Within r²SCAN+U, trigonal IrMn2O6 [#162] is found to have a maximum local moment m_max of 2.64 Bohr magnetons, a saturation magnetisation μ_0M_s of 0.68 T, a magnitude of the spin polarisation of the Fermi-level density of states of 100 % and an E(lowest non-FM order) − E(FM) of 5 meV per magnetic atom. Within PBEsol, tetragonal AuPd2Ni [#123] is found to have a maximum local moment m_max of 0.67 Bohr magnetons, a saturation magnetisation μ_0M_s of 0.20 T, a magnitude of the spin polarisation of the Fermi-level density of states of 67 % and an E(lowest non-FM order) − E(FM) of 23 meV per magnetic atom. Within r²SCAN+rVV10, ZnTi2GeS6 [P-3m1] is found to have a maximum local moment m_max of 0.53 Bohr magnetons, a saturation magnetisation μ_0M_s of 0.00 T, a magnitude of the spin polarisation of the Fermi-level density of states of 0.00 % and an E(lowest non-FM order) − E(FM) of -5 meV per magnetic atom. monoclinic Ni2SrO4 [#11] was studied in r²SCAN+U, where its maximum local moment m_max equals 1.65 Bohr magnetons, its saturation magnetisation μ_0M_s equals 0.00 T and its E(lowest non-FM order) − E(FM) equals -2 meV per magnetic atom.